Calculated properties

At the r2SCAN level, Zr2As (I4/mmm) shows a states at the Fermi level of 0.61 per eV per atom.
According to r2SCAN, tetragonal YNi2IrB (P4/mmm, No. 123) has a states at the Fermi level of 0.32 per eV per atom.